DFT results

Compound & Space group & Theory & Result \\
\hline
Sm2Be2GeO7 & P-421m & r2SCAN meta-GGA & mean Bader charge (Sm) 2.25 e; mean Bader charge (Be) 1.75 e; mean Bader charge (Ge) 2.48 e; mean Bader charge (O) -1.50 e \\
tetragonal Rh$_5$HfSc$_2$B$_2$ & P4/mbm & r2SCAN meta-GGA & mean Bader charge (Sc) 1.67 e; mean Bader charge (Hf) 1.61 e; mean Bader charge (Rh) -0.93 e; mean Bader charge (B) -0.14 e \\
tetragonal Pt$_5$Co$_4$ & I4/mmm & r2SCAN meta-GGA & mean Bader charge (Co) 0.44 e; mean Bader charge (Pt) -0.35 e \\
hexagonal AlZn$_2$Sr$_4$Si$_5$ & P-6m2 & r2SCAN meta-GGA & mean Bader charge (Sr) 1.37 e; mean Bader charge (Zn) -0.31 e; mean Bader charge (Al) 1.25 e; mean Bader charge (Si) -1.22 e \\
monoclinic silver(II) fluorosulfate & P2$_1$/c & r2SCAN meta-GGA & mean Bader charge (Ag) 1.21 e; mean Bader charge (S) 4.08 e; mean Bader charge (O) -1.32 e; mean Bader charge (F) -0.72 e \\
tetragonal GaSc$_2$Si$_2$ & P4/mbm & r2SCAN meta-GGA & mean Bader charge (Sc) 1.47 e; mean Bader charge (Ga) -0.37 e; mean Bader charge (Si) -1.28 e \\
tetragonal magnesium sulphate & I-4 & r2SCAN meta-GGA & mean Bader charge (Mg) 1.79 e; mean Bader charge (S) 4.16 e; mean Bader charge (O) -1.49 e \\
monoclinic Y$_6$SbP$_2$Te$_3$ & C2/m & r2SCAN+rVV10 & mean Bader charge (Y) 1.73 e; mean Bader charge (Sb) -1.81 e; mean Bader charge (P) -2.13 e; mean Bader charge (Te) -1.43 e \\
orthorhombic CuAgBaS$_2$ & Cmme & r2SCAN meta-GGA & mean Bader charge (Ag) 0.33 e; mean Bader charge (Ba) 1.47 e; mean Bader charge (Cu) 0.36 e; mean Bader charge (S) -1.08 e \\
rhombohedral V$_2$TaScO$_6$ & R3 & r2SCAN+U & mean Bader charge (Sc) 2.07 e; mean Bader charge (Ta) 2.94 e; mean Bader charge (V) 1.58 e; mean Bader charge (O) -1.36 e \\
monoclinic Mn$_2$CuCs$_3$Cl$_9$ & C2/m & r2SCAN+U+rVV10 & mean Bader charge (Cs) 0.87 e; mean Bader charge (Cu) 1.00 e; mean Bader charge (Mn) 1.48 e; mean Bader charge (Cl) -0.73 e \\
monoclinic C$_{14}$H$_{12}$S$_6$ & C2/c & r2SCAN+rVV10 & mean Bader charge (C) -0.13 e; mean Bader charge (H) 0.04 e; mean Bader charge (S) 0.22 e \\